crystal	case	method	remark	mean nearest-neighbour distance of magnesium [Å]	deviation of the magnesium position from the ideal site [Å]	⟨dNN⟩ of the replaced atom in the pure host [Å]
BP (F-43m) with 3.12% of the B atoms replaced by Mg (1.3×10²¹ cm⁻³)	periodic array of neutral dopants, at the undoped r2SCAN lattice, site symmetry -43m	r2SCAN meta-GGA	not checked against measurements	2.268	0.00	1.964